DFT results

## Ni3SO6 [No. 146]
PET-OMat-S (machine-learned potential) results
volume per atom: 9 Å³/atom

## normal spinel SnMg2O4, P = 10 GPa
PBEsol results
calculated bandgap: 2.2 eV

## rubidium cesium scandium fluoride (Rb2CsScF6) [No. 87], +2.4% (110) biaxial strain, out-of-plane dimension fixed
PBEsol results
remark: doubtful
hole effective mass (harmonic mean over directions): 4.409 m_0

## tin platinum sulfide (SnPtS4) [No. 164], +1% (0001) biaxial strain
PBE+D3(BJ) results
strain perpendicular to the (0001) plane: -1.537 %

## magnesium cadmium zinc oxide (MgCdZn2O4) [No. 1]
LDA results
electron effective mass m*: 0.17 m_0

## theta-Al2O3, uniaxially strained by +1% along [010], zero transverse strain
rigid-ion Morse (force field) results
lowest optical phonon frequency at Γ (imaginary shown as negative): 178.2 1/cm

## intermetallic EuCu5Ni4Sn4 [No. 140]
PBE+U results
formation enthalpy: -0.2 eV per atom

## W2S3Se, nanosheet, uniaxially strained in-plane by +1%, normal to a shortest lattice vector, remaining dimensions unchanged
PBEsol results
remark: doubtful
ionisation energy: 5.4 eV